{"compound": "SrFeIrAs2", "space_group": "I-4m2", "method": "r2SCAN", "largest spin moment within a sphere [μB]": 2.85}
{"compound": "W3Mn", "space_group": "Pm-3n", "method": "r2SCAN", "largest spin moment within a sphere [μB]": 2.86, "best other order less best altermagnet [meV per magnetic atom]": -53}
{"compound": "Hf3Ti2Ir3", "space_group": "P63/mcm", "method": "r2SCAN", "largest spin moment within a sphere [μB]": 0.25}
{"compound": "Y3CoGa", "space_group": "C2/m", "method": "r2SCAN", "largest spin moment within a sphere [μB]": 1.14}
{"compound": "LaFeRhSi2", "space_group": "I-4m2", "method": "r2SCAN", "largest spin moment within a sphere [μB]": 1.91}
{"compound": "Hf2Ag3Au", "space_group": "P4mm", "method": "r2SCAN", "largest spin moment within a sphere [μB]": 0.21}
{"compound": "Cs3PaNp2Se6", "space_group": "C2/m", "method": "r2SCAN+rVV10", "largest spin moment within a sphere [μB]": 3.81}
{"compound": "Sr2ZnUS5", "space_group": "Cmc21", "method": "r2SCAN", "largest spin moment within a sphere [μB]": 1.89, "best other order less best altermagnet [meV per magnetic atom]": -0.8}
{"compound": "Sc2CoGaC", "space_group": "P4/mmm", "method": "r2SCAN", "largest spin moment within a sphere [μB]": 1.57}
{"compound": "BaIrSbO6", "space_group": "P312", "method": "r2SCAN", "largest spin moment within a sphere [μB]": 0.85}
{"compound": "SrCoN", "space_group": "P42/mmc", "method": "r2SCAN", "largest spin moment within a sphere [μB]": 1.43, "best other order less best altermagnet [meV per magnetic atom]": -362}
{"compound": "BiFeTaO6", "space_group": "P42nm", "method": "r2SCAN+U", "largest spin moment within a sphere [μB]": 4.02, "best other order less best altermagnet [meV per magnetic atom]": -8.1}